crystal & space group & system & theory & remark & result \\
\hline
monoclinic C$_{2}$H$_{4}$N$_{8}$O$_{2}$Rb$_{2}$ & P2$_{1}$/c & n-type conduction & r²SCAN + SOC & The electrons are so heavy that they may hop rather than move in bands, which the calculation assumes & maximum power factor divided by relaxation time at room temperature 5.7 ×10¹⁰ W/(m K² s); maximum power factor divided by relaxation time at 600 K 6.8 ×10¹⁰ W/(m K² s); maximum power factor divided by relaxation time at 900 K 6.3 ×10¹⁰ W/(m K² s) \\
monoclinic Ga$_{3}$AsS$_{3}$ & Cm & - & HSE06 + SOC & - & intrinsic carrier concentration at 900 K 7.9e+14 per cm³ \\